DFT results

[vdW-DF-cx] tetragonal Fe₃Ni [P4/mmm]: calculated electronic band gap = 0.00 eV
[HSE] Cr3Zn [Cmmm], on the lattice of Cr3Cu: calculated electronic band gap = 0.00 eV
[vdW-DF3-opt2] tetragonal RuCoIr₆ [P4/mmm], at 2.5 GPa: calculated electronic band gap = 0.00 eV
[r²SCAN] monoclinic BiSb₃S₃Te₃ [Pm]: calculated electronic band gap = 0.25 eV
[r²SCAN] trigonal ordered HfTaS₂.₅Se₁.₅ [P3m1]: calculated electronic band gap = 0.00 eV
[M06-SX] trigonal ordered Rb₀.₅K₀.₅PbP [P3m1], on the lattice of RbKPb2As2: calculated electronic band gap = 0.81 eV
[PBEsol+SOC] Nd2InNO3 [I4mm] (remark: doubtful: the gap is so narrow that the bands may be crossed or inverted): calculated electronic band gap = 0.11 eV
[DFT-LDA] monoclinic ordered Mg₀.₅Cd₀.₅GeAs₂ [C2], C2 order (remark: doubtful: the gap is so narrow that the bands may be crossed or inverted): calculated electronic band gap = 0.07 eV
[HSE] monoclinic Ti₂ReS₃Se₃ [Cm]: calculated electronic band gap = 0.00 eV
[HSE06@PBE] SnGeSi4N8 [Pm], -1% uniaxial strain along [100]: calculated electronic band gap = 4.30 eV
[r²SCAN] triclinic ordered Hf₀.₅Ti₀.₅MoO₅ [P-1], +1.6% uniaxial strain along [001]: calculated electronic band gap = 2.61 eV
[r²SCAN] tetragonal SnInO₄ [I-4m2]: calculated electronic band gap = 0.00 eV
[HSE12s] BaCa3Rh6Cu2 [R3m], -2.4% uniaxial strain along [0001]: calculated electronic band gap = 0.00 eV
[HSE] tetragonal Y₄Rh₂Co₂BC [I4/mmm], -1.5% uniaxial strain along [001], other dimensions held: calculated electronic band gap = 0.00 eV
[r2SCAN0] trigonal BaFeS₂O₈ [P-3m1], +1.5% uniaxial strain along [0001], other dimensions held: calculated electronic band gap = 5.20 eV
[HSE] tetragonal Mg₃BeN₂O [P4/mmm]: calculated electronic band gap = 2.35 eV